DFT results

We ran r2SCAN on GdCoGe3 (Fmm2) and found that its volume is 17.6 Å^3/atom.
We ran WC on HgAsOSe (C2) and found that its volume is 19.9 Å^3/atom.
We ran MACE-MPA-0+D3(BJ) (machine-learned potential) on Zn3PCl2I (Pm) and found that its volume is 25.5 Å^3/atom.
We ran PBEsol on HfTi2PtAu2Al3 (Amm2) and found that its volume is 16.8 Å^3/atom.
When Mg2CdZnSe4 (Cm) is calculated with BLYP+D3, the volume is 26.2 Å^3/atom.
We ran LDA on RbBeAs (P-6m2) and found that its volume is 22.9 Å^3/atom.
We ran PET-OMat-S (machine-learned potential) on CaIrSn (P4/nmm) (+3% biaxial strain in the (001) plane) and found that its volume is 24.5 Å^3/atom.
When In3GaAs2Sb2 (C2/m) is calculated with HSE06, the volume is 24.4 Å^3/atom.
When LaInTe2 (R3m) (-2% uniaxial strain along [11-20]) is calculated with mBEEF, the volume is 38.4 Å^3/atom.
We ran r2SCAN-L on Zr3CdC (Pm-3m) and found that its volume is 19.1 Å^3/atom.
When Cd2Nb2S7 (C2/m) is calculated with MS1, the volume is 27.4 Å^3/atom.
We ran r2SCAN on Na2SnMg2Te4 (C2/m) and found that its volume is 32.4 Å^3/atom.